bare, unpassivated (-111) surface of the monoclinic polymorph of ZrO2, Zr atom (bonded to 3 N, H and 5 C, and to O of the surface) of intact adsorbed ZrCp(NMe2)3, adsorbate coverage of 0.75 per nm²
functional: r2SCAN ΔSCF on r2SCAN+rVV10 geometries
remark: not checked against measurements; less sure for a transition metal in a compound
shift in Zr 3d5/2 binding energy from Zr bonded to 3 N and 5 C in gas-phase ZrCp(NMe2)3: 1.38 eV
initial-state part of the Zr 3d5/2 shift (relative to Zr bonded to 3 N and 5 C in gaseous ZrCp(NMe2)3): 2.53 eV
final-state (screening) part of the Zr 3d5/2 shift (relative to Zr bonded to 3 N and 5 C in gaseous ZrCp(NMe2)3): -1.15 eV

α-cristobalite SiO2(101) surface with 4.9 single silanol groups per nm², Zr atom (bonded to 4 O, and to O of the surface) of intact adsorbed Zr(OiPr)4, adsorbate coverage of 0.61 per nm²
functional: r2SCAN ΔSCF on r2SCAN+rVV10 geometries
remark: not checked against measurements; at best metastable, as a reacted form is lower; less sure for a transition metal in a compound
core-level Zr 3d5/2 binding-energy shift (relative to Zr bonded to 4 O in gaseous Zr(OiPr)4): -0.01 eV
initial-state part of the Zr 3d5/2 shift (relative to Zr bonded to 4 O in gaseous Zr(OiPr)4): 0.61 eV
final-state (screening) part of the Zr 3d5/2 shift (relative to Zr bonded to 4 O in gaseous Zr(OiPr)4): -0.62 eV